First-principles data

r2SCAN+rVV10 predicts that cobalt disilicide (110)/indium antimonide (110) (remark: this method failed a lab check: work of separation) has an ideal work of separation (W_sep) of 1.48 J m-2.

r2SCAN+rVV10 predicts that rhodium trifluoride (011̄2)/cadmium diarsenide (100), fit 2 has an ideal work of separation (W_sep) of 1.68 J m-2, a shortest nearest-neighbour distance across the interface of 2.24 Å and an interface dipole (ID) of 3.71 eV.

r2SCAN+rVV10 gives zirconium dodecaboride (111)/gold (111) an ideal work of separation (W_sep) of 2.85 J m-2, a shortest nearest-neighbour distance across the interface of 2.16 Å and a contact potential difference of 0.160 eV.

r2SCAN+rVV10 gives hafnium nitride (100)/cubic tantalum nitride (100), fit 2 an ideal work of separation (W_sep) of 2.00 J m-2, a shortest nearest-neighbour distance across the interface of 2.27 Å and a contact potential difference of -0.612 eV.

r2SCAN predicts that Pd₆As (space group P4/mmm) has an E_f of -0.23 eV per atom.

r2SCAN+rVV10 gives AlB2-type yttrium disilicide (101̄0)/copper (100), fit 3 an ideal work of separation (W_sep) of 2.85 J m-2, a shortest nearest-neighbour distance across the interface of 2.23 Å and a contact potential difference of 0.0305 eV.

r2SCAN+rVV10 with HSE06 band edges gives disilicon dinitride oxide (110) with a nickel subsulfide (213̄1) overlayer (remark: this method failed a lab check: a barrier's change between two metals on one substrate) an Ec − EF at the interface of 4.54 eV and an EF − Ev at the interface of 2.11 eV.

r2SCAN predicts that the Cu host with Si solute has a rate of change of γSF with solute content of -5.28 mJ/m² per at.%, a γ_SFE (pure host metal) of 51.1 mJ/m² and a solute relaxation volume of 0.768 Å^3.